At the HSE06 level, a neutral molybdenum vacancy defect (VMo) (site 2 of 2) in PtRhMo2 (space group No. 25) (vs. pure elements, 32 atoms/cell) (remark: doubtful: it includes the strain energy of another functional's geometry) shows an E_form of 3.22 eV.